AlN(0001) with F:Al(top) = 3:4, etch step *AlF2 + *N + HF(g) + H2O(g) → *AlF2-F + *N-H + H2O(g) (HF splitting its H-F bond over AlF2 and N, with H2O as the proton's relay), 1.00 nm² cell by r2SCAN+rVV10 (remark: other bonds change too; the polar slab has an unscreened field; the product isn't quite the equation's) => ZPE correction to the reaction energy (separated reactants → separated products) 0.14 eV
(01-12) facet of InF3, ligand transfer F* + Zn(CH3)2 → CH3* + ZnF(CH3), which hands CH3 to a top In atom (originally bonded to 6 F), 1.17 nm² cell by r2SCAN+rVV10 (remark: the product has a lower form) => ZPE correction to the reaction energy (separated reactants → separated products) 0.00 eV
(110) surface of silicon with every outermost atom terminated by a single hydrogen atom, etch step (*Si)(*SiH)2SiH + Br(g) → (*Si)(*SiH)2Si• + HBr(g) (Br• taking H), 1.25 nm² cell by r2SCAN+rVV10 (remark: without the halogen atom's spin-orbit coupling) => ZPE correction to the reaction energy (separated reactants → separated products) -0.05 eV
bare 4H-SiC(11-20), etch step SF6(g) → 4 F (each on 1 Si) + SF2 (on 1 C) (SF6 breaking its S-F bond), 1.07 nm² cell by r2SCAN+rVV10 (remark: its electronic state is in doubt) => zero-point energy correction to the reaction energy, from separated reactants to product -0.09 eV
bare Ge(111), with adatoms and rest atoms (2×2), etch step F2(g) → 2 F (each on 1 Ge) (F2 breaking its F-F bond), 1.66 nm² cell by r2SCAN+rVV10 => ZPE correction to the reaction energy (separated reactants → product) 0.06 eV
amorphous Nb2O5, reaction Nb-O + HBr → Nb-Br + H-O of one molecule with one Nb-O bond, at one 2.01 Å bond picked as typical, with the attacked Nb bonded to 5 O, and the leaving O to 2 Nb at an angle of 141° to the bond by r2SCAN+rVV10 (remark: a learned potential made the glass; other bonds change too; the molecule splits at another bond first; the attacked bond doesn't fully break) => ZPE correction to ΔE_rxn (relative to the separated gas molecule and glass) 0.15 eV
bixbyite In2O3(111) with a bridging hydroxyl coverage of 3.4 OH/nm², reaction OH* + H2S → SH* + H2O (surface group's replacement), 1.78 nm² cell by r2SCAN+rVV10 (remark: the product isn't quite the equation's) => ZPE correction to the reaction energy, separated reactants → separated products 0.06 eV
bare cubic TaN(100), distorted, etch step XeF2(g) → 2 F (each on 1 Ta) + Xe (near the surface, with no covalent bond to it) (XeF2 breaking its Xe-F bond), 1.54 nm² cell by r2SCAN+rVV10 (remark: its electronic state is in doubt; the ideal slab's distortion is peculiar to this cell) => zero-point energy correction to the reaction energy, from separated reactants to product 0.04 eV
bare hex-La2O3(0001), etch step COF2(g) → COF (on 1 La and 1 O) + F (on 3 La), with the surface's La-O formed (COF2 breaking its C-F bond), 1.20 nm² cell by r2SCAN+rVV10 => ZPE correction to the reaction energy (separated reactants → product) 0.05 eV
fluorinated w-ZnO(10-10) (11.9 F/nm²), ligand transfer F* + SiHCl3 → Cl* + SiHFCl2, which hands Cl to a top Zn atom (originally bonded to 4 F and 1 O), 1.34 nm² cell by r2SCAN+rVV10 (remark: the ligand ends on another atom; the surface is metastable, as it has a lower form) => ZPE correction to the reaction energy (separated reactants → separated products) 0.02 eV
Si0.5Ge0.5(100)-(2×1), with one F on each dimer atom, etch step (*Ge)2(*GeF)SiF → the surface without it + SiF2(g) (SiF2 leaving, with its neighbour's F), at a site where one Si atom starts bonded to F at 1.59, Ge at 2.38, Ge at 2.39, Ge at 2.46 Å, 1.22 nm² cell by r2SCAN+rVV10 (remark: for the first to leave a perfect terrace; one random arrangement of the alloy) => ZPE correction to the reaction energy toward the non-interacting products -0.10 eV
OH-terminated α-cristobalite SiO2(101) with 4.9 OH nm⁻² as single silanols, reaction In-O-H* + SiH3(NiPr2) → In-O-SiH3* + HNiPr2 (next cycle's ligand exchange; following O-H* + InMe3 → O-InMe2* + CH4 and then O-InMe2* + H2O → O-InMe(OH)* + CH4 and then O-InMe(OH)* + H2O → O-In(OH)2* + CH4; the grafted In is bonded to one O and one OH of the surface), 1.63 nm² cell by r2SCAN+rVV10 (remark: other bonds change too; the starting surface has a lower form) => ZPE correction to the reaction energy from separated reactants to separated products 0.03 eV
unpassivated TiN(100) surface, reaction WF6 → WF5* + F* (dissociative adsorption), 1.16 nm² cell by r2SCAN+rVV10 (remark: its electronic state is in doubt; the path was followed in a higher electronic state) => zero-point energy correction to the reaction energy from the separated reactants to the product -0.01 eV
amorphous Si3N4 with 4.3 NH2 and 4.3 NH per nm², etch step (*N)3Si(NH2) + HCl(g) → (*N)2SiCl(NH2) + *NH (HCl breaking the Si-N back bond), at a site where one Si atom starts bonded to N at 1.73, N at 1.73, N at 1.79, N at 1.79 Å, 1.16 nm² cell by r2SCAN+rVV10 (remark: its edge-sharing tetrahedra may be unusually reactive; one patch of a glass that a learned potential made; one site of one small amorphous model; the surface is metastable, as it has a lower form) => zero-point energy correction to the reaction energy, from separated reactants to product 0.16 eV
amorphous Hf2Si2O5N2, reaction Si-N + HBr → Si-Br + H-N of one molecule with one Si-N bond, at one 1.78 Å bond picked for a low product and as typical, with the attacked Si bonded to 3 O and 1 N, and the leaving N to 3 Si at angles of 116° and 120° to the bond by r2SCAN+rVV10 (remark: a learned potential made the glass; the molecule falls apart with next to no barrier) => ZPE correction to ΔE_rxn (relative to the separated gas molecule and glass) 0.19 eV
α-AlF3(01-12) plus one AlF3 unit, ligand transfer F* + Ga(NMe2)3 → NMe2* + GaF(NMe2)2, which hands NMe2 to the added Al atom (originally bonded to 5 F), 1.92 nm² cell by r2SCAN+rVV10 (remark: the product has a lower form) => ZPE correction to the reaction energy (separated reactants → separated products) -0.03 eV